Computed values

* AlHCl2 adsorbed on Al-terminated Al3Ta(110): rev-vdW-DF2 (remark: this method missed its lab check) surface binding energy of the adsorbate, Eb (negative if bound) -2.19 eV, ΔEf (vs. Al(s), HCl(g), H2(g)) -3.85 eV
* SiC (silicon carbide) (space group P63mc, no. 186), B_Si at a single Shockley stacking fault (1SSF) of type (3,1) on (0001), 4H polytype, Zhdanov notation read towards the Si face, charge state -1: r²SCAN (VASP) (remark: not checked against measurements; uncertain by about 0.005 eV from the potential step across the fault) segregation energy (on the site nearest the fault plane, negative if bound, from the bulk's hexagonal site, from the side of the polar fault on which the guest's energy is lower) -0.014 eV, segregation energy (on the lowest site near the fault, negative if bound, from the bulk's hexagonal site, from the side of the polar fault on which the guest's energy is lower) -0.053 eV
* electron-attachment-induced CO loss from gas-phase Ni(CO)3(PH3) giving Ni(CO)2(PH3)⁻: PBE0-D3(BJ)//ωB97X-D3(BJ) (remark: not checked against measurements; the double hybrid and the other functionals disagree) thermodynamic energy threshold E_thr at 0 K 0.58 eV
* adsorbed F2 on clean CoSi2(111) with a Si–Co–Si triple layer as the outermost layer, coverage 0.91 per nm², reacted: split into 2 × F (on Si), 1 F-F bond opened: r²SCAN+rVV10 non-local dispersion part of the adsorption energy -0.15 eV
* solid-state Ti(NO3)4, molecular solid crystallizing in P21/c, primitive cell containing 4 formula units: rev-vdW-DF2 ρ_calc 2.216 g/cm^3, lattice parameter along the unique axis 13.530 Å, lowest zone-center optical phonon frequency 23 1/cm
* rock salt-type Al0.83Sc0.17N:In (12.5% of cations), fully relaxed, single Al34Sc8In6N48 SQS: r²SCAN+rVV10 effective coordination number (ECN) of Al 5.8, average bond distance of Al to its bonded neighbors 2.061 Å, effective coordination number (ECN) of Sc 5.9, average bond distance of Sc to its bonded neighbors 2.170 Å, effective coordination number (ECN) of In 5.9, average bond distance of In to its bonded neighbors 2.207 Å
* gaseous NiHCl, name: chlorohydridonickel: ωB97X-D3(BJ) nickel–hydrogen distance 1.515 Å, nickel–chlorine distance 2.118 Å, angle subtended at Ni by Cl and H 151 degrees
* the aqueous cleavage of the Si-Si bond of Si(OH)3-SiH2OH (a cluster model of silicon) by HF, 3 further explicit waters, etchant at 1 mol/L, associative path: ωB97M-V/C-PCM//B3LYP-D4 (remark: this method missed its lab check) free energy of activation ΔG_act (25 °C, max. rise from reactants or any prior minimum) 84.9 kJ mol⁻¹, log10 of the per-bond transition state theory rate in s⁻¹ at 25 °C in 1 M etchant -2.1
* a single Ru adatom on Cu(111) with Mo in a quarter of its top layer: PBEsol (remark: the adatom is metastable, as it's lower once it enters or rearranges the surface; the added element's arrangement is assumed) energy change on exchange with a surface atom -1.393 eV
* short-circuited thin-film capacitor of (001)-oriented P4mm PbTiO3 contacted by the SrO planes of two SrRuO3(001) electrodes, 17 cation planes thick, ending in TiO2, cubic perovskite SrRuO3 strained to fit the film, abrupt single-domain model, with Sn in place of all the outermost cations at its top interface, polarized away from the top interface, planes counted from the interface that the polarization points away from: r²SCAN+rVV10 (remark: not checked against measurements) average atoms-in-molecules (AIM) charge per cation in cation layer 13 2.31 e, average atoms-in-molecules (AIM) charge per cation in cation layer 14 1.44 e, average atoms-in-molecules (AIM) charge per cation in cation layer 15 2.31 e, average atoms-in-molecules (AIM) charge per cation in cation layer 16 1.43 e, average atoms-in-molecules (AIM) charge per cation in cation layer 17 2.28 e
* Ir(EtCp)(cod) adsorbed on Ir(111) precovered with 3.7 NH per nm², 1.61 nm² cell, cod: 1,5-cyclooctadiene: rev-vdW-DF2 (remark: this method missed its lab check on clean surfaces; the search may have missed a lower arrangement of the layer; it binds differently on the clean surface) change in adsorption energy relative to the clean surface (positive = weaker binding) 0.21 eV
* beta-Si3N4 (space group P63/m), Rh on Si's site, net spin 2 μB at charge -1 and 3 μB at charge -2: DD-r²SCAN (remark: such barriers missed their lab check, and real ones can be far lower) classical electron capture barrier at charge -1 from the configuration coordinate diagram 1.71 eV, Marcus activation energy for electron capture by the defect in charge state -1 1.80 eV, Marcus barrier height for hole trapping at the defect with charge -2 2.22 eV
* single Ru adatom at a B step of stepped Ru(0001) (triangular microfacet, every third step-edge site being Ge): transition-state theory on r²SCAN+rVV10 with PBEsol's prefactor (remark: this method missed its lab check on barriers; the adatom is metastable, as it's lower once it enters or rearranges the surface; the program warned about an electronic state; functionals disagree on its spin; the slab's magnetism may be an artefact; the added element's arrangement is assumed; the prefactor is assumed, and may be tenfold off; only a scale, as the barrier is under 3 kT) frequency per pathway of exchange descent at the step edge at 25 °C 2.6e+11 s⁻¹, frequency per pathway of exchange descent at the step edge at 100 °C 4.3e+11 s⁻¹, frequency per pathway of exchange descent at the step edge at 250 °C 7.9e+11 s⁻¹, frequency per pathway of exchange descent at the step edge at 400 °C 1.1e+12 s⁻¹
* an isolated pair of neutral B and Ba atoms, lowest electronic state found, relative to the separate atoms: scalar-relativistic LDA (remark: not checked against measurements) E_int at R = 0.15 Å 9138.8 eV, E_int at R = 0.2 Å 5295.7 eV, E_int at R = 0.25 Å 3284.3 eV, E_int at R = 0.3 Å 2163.1 eV, E_int at R = 0.35 Å 1505.4 eV, E_int at R = 0.4 Å 1091.5 eV
* gas-phase dissociative ionization e⁻ + RuCpMe(CO)2 → RuCp(CO)2⁺ + CH3 + 2 e⁻: ωB97M-V//ωB97X-D3(BJ) (remark: not checked against measurements) thermodynamic energy threshold E_thr at 0 K 9.11 eV
* (101)-oriented alpha-cristobalite SiO2 with 4.9 Q3 Si-OH surface sites per nm², gain peak (mostly the symmetric C-H stretch of CH3 bonded to N) in the infrared difference spectrum (after less before, reacting groups only, field normal to the surface, 20 cm-1 line width) of the step O-Hf(C5H5)(NMe2)2* → O-HfH(C5H5)(NMe2)* + MeN=CH2 (earlier: HfCp(NMe2)3 binds at O-H and loses NMe2 as HNMe2), supercell cross-section 1.6 nm²: r²SCAN+rVV10 (remark: not checked against measurements; the product may have lower forms) IR intensity gained per cell (single-line equivalent at equal height) 18 km/mol
* (OH + H)/Si(100)-(2×1) (one pair per dimer, all OH on one side of the row), C atom (bonded to 3 H and Al; one of 2 alike) of intact adsorbed AlHMe2, surface concentration Γ = 0.85 nm⁻²: PBEsol ΔSCF on r²SCAN+rVV10 geometries (remark: its lab check passed, but had no case like this) BE(C 1s) relative to E_vac of the surface prior to adsorption (single-line experimental calibration) 287.39 eV
* B1 magnesium oxide, substitutional nitrogen on the oxygen site (N_{O}), +2 charge state, S = 1/2, near-C2v symmetry: HSE06 (remark: this charge is never the stable one) summed spin population Σρ(Mg) 0.04 electrons, summed spin population Σρ(N) 0.72 electrons, summed spin population Σρ(O) 0.23 electrons
* clean (100) surface of TiN, reaction [C4H9S]* + Mo(NMe2)4 → NMe2* + [C4H9S]Mo(NMe2)3 (Mo(NMe2)4 = tetrakis(dimethylamido)molybdenum) at a full inhibitor layer of butanethiol (bound by BuSH → C4H9S* + ½ H2; 5.6 per nm²), cell footprint 1.78 nm², gas pressure set to 10 Pa: transition-state theory on r²SCAN+rVV10 (remark: not checked against measurements; from a constrained structure, not a true saddle; its electronic state is in doubt; the reference layer relaxed to a lower form; with estimated vibrations) log10 of the pre-exponential factor for the reaction from the adsorbed state in s⁻¹ at 250 °C 8.0, log k (base 10, k in s⁻¹) for the surface reaction from the adsorbed state at 250 °C -58.9
* reaction SiCH3* → CH3* + Si* on Si-terminated tetragonal MoSi2(112): harmonic transition-state theory on rev-vdW-DF2 (remark: this method missed its lab check on barriers) log₁₀(k_−1/s⁻¹), reverse step, per site with θ = 1 for each reacting adsorbate, T = 300 °C 0.3
* reaction Ni(CH3CH(CH2)NCHCHNCH(CH3)CH3)(iPr-dad)* → Ni(iPr-dad)* + CH3CH(CH2)NCHCHNCH(CH3)CH3* on Ni-terminated δ-Ni2Si(100) (axes b < a < c), iPr-dad: 1,4-diisopropyl-1,4-diazabutadiene: rev-vdW-DF2 (remark: this method puts whole depositions too far uphill) surface reaction energy ΔE, each adsorbate in its own cell -0.70 eV
* hydroxyl-terminated wurtzite ZnO(0001) with bridging OH at a surface density of 5.6 nm⁻², O atom (in C2H5O3Zn; bonded to O and C) of the adsorbed product of the step O-ZnEt* + O3 → O-Zn(CH2CH2-OOOH)* (earlier: ZnEt2 binds at O-H and loses Et as C2H6), surface concentration Γ = 0.92 nm⁻²: r²SCAN on r²SCAN+rVV10 geometries (remark: the slab has an unscreened polarization field; the product may have lower forms) Q_Bader of O (ground state) -0.55 e
* the gas-phase dissociative ionization e⁻ + YCl2 → YCl + Cl⁺ + 2 e⁻: B2GP-PLYP-D3(BJ)//ωB97X-D3(BJ) (remark: not checked against measurements) thermodynamic energy threshold E_thr at 0 K 17.83 eV
* planar-constrained hexagonal h-AlN with 12.5% of the cations replaced by Sc, fully relaxed, single Al42Sc6N48 SQS: r²SCAN+rVV10 (remark: not checked against measurements) relative energy (wurtzite phase = 0) 154.9 meV per formula unit
* gaseous (diethylamino)trimethylsilane (SiMe3(NEt2)), N atom (bonded to 2 C and Si), isolated molecule: r²SCAN+rVV10 shortest N–C bond 1.45 Å, distance from N to its farthest bonded C neighbor 1.46 Å, bond length d(N-Si) 1.73 Å
* one Ni atom on free-standing monolayer 1H-NbS2 with two S vacancies, one in each face and as close as they can be, where it lands, in a periodic sheet of 46 atoms: rev-vdW-DF2 work function of the face carrying the atom 6.01 eV
* wurtzite Zn0.67Mg0.33O with Y on 4.17% of the cation sites and compensating vacancies on 2.08% of the cation sites, stress-free, one quasi-random Zn29Mg16Y2O48 cell: HSE06 on r²SCAN+rVV10 geometries (remark: this method missed its lab check) computed E_gap (counting any defect levels) 3.13 eV
* adsorbate-free Co (0001) facet, C atom (in C4H9S; bonded to 2 H and 2 C; one of 2 alike) of reacted BuSH (split into C4H9S (on Co) and H (on Co)), surface concentration Γ = 1.19 nm⁻²: r²SCAN on r²SCAN+rVV10 geometries (remark: other products may be lower) Q_Bader of C (ground state) 0.05 e, difference between the highest and lowest initial-state C 1s shifts of like atoms 0.35 eV
* hydrogenated amorphous silicon, with 10% H (modelled as H12Si108), one H2 molecule, at one cell's bottleneck, in a ring of 8 Si atoms, centred 1.19 Å from the nearest atom of the undisturbed glass, closest contact H to H 1.62 Å: r²SCAN+rVV10 (remark: a learned potential made the glass; for the intact gas, which may also react with the glass) hopping distance for the barrier crossing 7.2 Å, Δr_max of the glass atoms (initial to final state of the jump) 0.1 Å, activation energy for that single hop out of the shallower well (coarser computational settings) 0.30 eV, activation energy for that single hop out of the deeper well (coarser computational settings) 1.63 eV
* gas-phase dissociation Co(NMe2)⁺ → Co + NMe2⁺: ωB97M-V//ωB97X-D3(BJ) (remark: not checked against measurements; a ground state's spin is unsure; the ion is taken intact, though it has a lower isomer) dissociation energy D_0 4.51 eV
* substitutional Si at the Ru site 4.2 Å below the Al/Ru-terminated RuAl(110) surface: RPBE on rescaled rev-vdW-DF2 geometries (remark: the same calculation in rev-vdW-DF2 missed its lab check on pure metals) E_sub (Si replacing Ru, solid Si and Ru as references) 0.75 eV
* gaseous C(OH)2, name: dihydroxocarbon: ωB97M-V without VV10//ωB97X-D3(BJ) (remark: not checked against measurements) electronic contribution to the mean static polarizability 3.77 Å³